Simulation summary

MoCu3Te4 [P-43m]; DFT-PBEsol (remark: without LO-TO splitting); top optical phonon 244 cm-1
TaCu6Al5 [#65], +1.6% (001) biaxial strain; DFT-r2SCAN; density of states within about 0.4 eV of the Fermi level 0.375 states/eV per atom; energy relative to the unstrained cell 1.622 meV/atom; mean in-plane stress, positive in tension 0.978 GPa
FePt2Ni [P4/mmm], +1.5% biaxial strain in the (001) plane, other dimensions held; DFT-r2SCAN; density of states within about 0.2 eV of the Fermi level 0.588 states/eV per atom; mean Fermi velocity 4.243 10⁵ m/s; spin polarisation near the Fermi level -54.00 %; largest spin moment on one atom 3.527 μB; energy relative to the unstrained cell 9.380 meV/atom; mean in-plane stress, positive in tension 7.146 GPa
RhNiZnGa [#216], +2.4% (110) biaxial strain; DFT-PBEsol; volume 12.8 Å³/atom